r2SCAN (VASP, on a learned potential's structure, cutoff ev: 450, mesh ang: 32) predicts that a Σ3(112) CSL boundary in Cu hosting sulfur in interstitial void no. 1 has a segregation energy per defect of -0.3 eV.
r2SCAN (our DFT code, on a learned potential's structure, mesh ang: 32) predicts that a Σ17(530) grain boundary in Mo with its roomy atom taken out and its tight atom taken out has a segregation energy per defect of -2.16 eV and a boundary energy of 3.101 J/m².
r2SCAN predicts that a (11-22) grain boundary in Ru with O in hole 3 has a segregation energy per defect of -0.33 eV, a boundary energy of 0.56 J/m² and an excess volume of 0.490 Å.
HSE06 (VASP, on a learned potential's structure, coarse mesh) predicts that a (101̄1) grain boundary in Ru with C at interstitial sites 1 and 3 has a segregation energy per defect of -0.46 eV and a boundary energy of -0.51 J/m².
PET-MAD (a learned potential) predicts that a Σ5(210) CSL boundary in Mo decorated with S at interstice no. 2 has a segregation energy per defect of -2.39 eV, a boundary energy of 0.23 J/m² and an excess volume of 0.607 Å.
r2SCAN gives a Σ13(510) grain boundary in Mo with O in hole 1 and O for its roomy atom a segregation energy per defect of -2.09 eV, a boundary energy of -0.69 J/m² and an excess volume of 1.34 Å.
r2SCAN predicts that a Σ3(112) grain boundary in Cu with O in hole 1 has a segregation energy per defect of -0.86 eV, a boundary energy of -0.2 J/m², an excess volume of 0.530 Å and a specific resistance of 1.153 fΩ m².
r2SCAN predicts that a (10-12) grain boundary in Ru with S in hole 2 has a segregation energy per defect of -1.74 eV, a boundary energy of -0.62 J/m², an excess volume of 0.768 Å and a specific resistance of 0.83 fΩ m².